* beta-barium tetraborate, (100) face, 2 O termination above 2 B, from the bulk band edges: DFT-HSE06 EA -1.01 eV
* 4H-silicon carbide, Y-for-C substitution, site 2a at 0 0 0.19: DD-RSH-CAM (remark: further charges may be stable) (3+/2+) level relative to the valence band maximum 1.34 eV, (3+/2+) level's depth below the conduction band minimum 2.01 eV, (2+/+) level relative to the valence band maximum 2.10 eV, (2+/+) level's depth below the conduction band minimum 1.26 eV, (+/-) level relative to the valence band maximum 2.70 eV, (+/-) level's depth below the conduction band minimum 0.66 eV
* Nb2O2F3 [C2/c], (100) surface, ending in half a plane of F over F and Nb: DFT-r2SCAN calculated surface gap 0.31 eV
* monoclinic InGaZnO4 (IGZO) [P2/m], Al-for-Ga substitution next to H at an interstitial site, an ordered alloy: PBE0 binding energy Eb (positive means attraction) for Al_Ga⁰ + H_i⁺ -> (Al_Ga–H_i)⁺ 0.03 eV
* pyrite-type MgSe2, Br-for-Se substitution: DFT-HSE06 (+/0) level relative to the valence band maximum 0.54 eV, donor ionization energy (+/0) 2.09 eV, acceptor ionization energy (0/-) 1.36 eV, (0/-) level's depth below the conduction band minimum 1.28 eV
* La2ZnPtO6 [P21/c], Zn on Pt's site, in the growth that favours it most: r2SCAN with HSE06 band edges (remark: further charges may be stable) midgap formation energy -0.02 eV
* monoclinic Ga2Ca3P4 [C2/c], Ga monovacancy, in the growth that favours it most: r2SCAN with HSE06 band edges (remark: further charges may be stable) midgap formation energy 1.55 eV
* MgO (magnesia), (110) face, MgO termination above MgO: DFT-r2SCAN surface energy per unit area 2.48 J m-2; vs experiment: MgO (Fm-3m): mean surface energy 1 J/m² (298 K, in vacuum)
* chalcopyrite AlInAs2: r2SCAN+rVV10 with HSE06 band edges p-type doping limit above the VBM -0.37 eV, n-type pinning energy below the conduction band minimum -0.44 eV
* monoclinic MgAg2SiSe3S [Cm], Ag monovacancy: r2SCAN with HSE06 band edges acceptor ionization energy (0/-) 0.16 eV, (0/-) level's depth below the conduction band minimum 1.74 eV
* trigonal SnFe2Br6Cl2 [P-3]: r2SCAN+U+rVV10 exfoliation energy per unit area 10.2 meV Å⁻², exfoliation energy 37 meV/atom, exfoliation energy relative to a lower-energy bulk stacking 10.6 meV Å⁻²
* Hf2N2Se [P63/mmc], Se vacancy: DFT-HSE06 (remark: further charges may be stable) (2+/+) level relative to the valence band maximum 1.14 eV, (2+/+) level's depth below the conduction band minimum 0.33 eV
* hexagonal PbCuYb [P6_3/mmc], (0001) face, half a layer of Yb termination above CuPb: DFT-r2SCAN outward relaxation of surface Yb atoms relative to the slab center -0.29 Å
* orthorhombic In3SbTe2 (IST) [Immm], (001) face, Te termination above In: r2SCAN+rVV10 outward relaxation of surface Te atoms relative to the slab center 0.11 Å
* rhombohedral MoLa6O12 [R-3], La self-interstitial, in the growth that favours it most: r2SCAN with HSE06 band edges (remark: further charges may be stable) E_f(q = +3, EF = E_VBM) -4.63 eV, E_f(q = +2, EF = E_VBM) -2.08 eV, E_f(q = +1, EF = E_VBM) 0.93 eV
* monoclinic CaCrP2O8 [C2/m]: DFT-r2SCAN energy above the ground-state hull 6 meV/atom, E_coh 5.51 eV/atom, theoretical density 3.34 g/cm^3
* LaCuTeS [P21/c], (011) surface, ending in Cu over Te: DFT-r2SCAN average surface stress (fxx + fyy)/2 (positive in tension) 0.7 N/m
* tetragonal AgKO [I4/mmm], C-for-O substitution: r2SCAN with HSE06 band edges number of unpaired electrons per defect of charge +2 0.00, number of unpaired electrons per defect of charge +1 1, number of unpaired electrons per defect of charge 0 2, number of unpaired electrons per defect of charge -1 1
* chalcopyrite CdSiSb2, Cd antisite on the Sb site: r2SCAN+rVV10 with HSE06 band edges zero-phonon line energy E_ZPL for capture of an electron by the defect with charge 0 0.53 eV, relaxation energy for electron capture in charge state 0 0.30 eV, ⟨ħω⟩ (e⁻ capture, initial q = 0) 13 meV, HR factor S, lower limit (e⁻ capture, charge state 0) 23.2, classical electron capture barrier ΔEb (initial charge 0) 0.04 eV
* Rb3Mn2Cl7 [I4/mmm], neutral Mn vacancy, Mn-rich: r2SCAN+U+rVV10 formation energy E_f 5.15 eV
* BaMnGe [P4/nmm], (001) surface, ending in Ba over Ge: DFT-r2SCAN average surface stress (fxx + fyy)/2 (positive in tension) 0.8 N/m
* monoclinic rubidium tantalate, H at an interstitial site: DFT-HSE06 (+/-) level relative to the valence band maximum 4.08 eV, (+/-) level's depth below the conduction band minimum 1.05 eV
* Ba3SnP3 [P21/c], neutral P vacancy, site 4e at 0.34 0.03 0.08, P-rich: r2SCAN+rVV10 defect formation energy (no ionic relaxation) 2.42 eV, total magnetic moment change ΔM 1 Bohr magnetons
* cubic Sn7Ir3 [Im-3m], neutral Ir monovacancy, Ir-rich: DFT-r2SCAN formation energy E_f 2.63 eV
* triclinic C15H15NSe2 [P-1], P-for-N substitution: r2SCAN+rVV10 with HSE06 band edges number of unpaired electrons per defect of charge +1 1, number of unpaired electrons per defect of charge 0 0.00, number of unpaired electrons per defect of charge -1 1
* monoclinic Cr4La3SrO12 [Cm], (11-1) face, La2O4 termination above 2 Cr and, on the other side, 2 O termination above 2 Cr, 2 O and SrLa: DFT-r2SCAN mean surface excess energy per unit area 1.76 J m-2, average tensile surface stress (τ11 + τ22)/2 -0.7 N/m
* Sc6Al2O [Fm-3m], (110) surface, ending in Sc2Al2O over 4 Sc: DFT-r2SCAN E_vac − EF 3.31 eV
* monoclinic Ho3TbS6 [P2_1/m], N-for-S substitution, site 2e at 0.4 0.25 0.56: DFT-HSE06 (remark: further charges may be stable; 4f levels left out) acceptor ionization energy (0/-) 0.14 eV, (0/-) level's depth below the conduction band minimum 1.75 eV
* tetragonal BeCdTe2 [I-42d], Te monovacancy: r2SCAN+rVV10 with HSE06 band edges (remark: further charges may be stable) (2+/0) level relative to the valence band maximum 0.64 eV, (2+/0) level's depth below the conduction band minimum 2.10 eV, (0/2-) level relative to the valence band maximum 2.02 eV, (0/2-) level's depth below the conduction band minimum 0.71 eV
* SiGe [F-43m], Cr migration by the interstitial mechanism, ordered zinc-blende, charge +1, unpaired electrons: 5: DFT-HSE06 ΔEm for 3D migration 0.65 eV
* HgSeTe (Te fraction 0.381) [P3_221], random-alloy phase: DFT-HSE06 calculated electronic band gap Eg with SOC included 1.16 eV, calculated smallest direct gap 1.33 eV, calculated band gap bowing parameter 0.21 eV
* Sc5Ge0.75Sn2.25 [P63/mcm], random alloy: DFT-r2SCAN atomic volume 22.6 Å^3/atom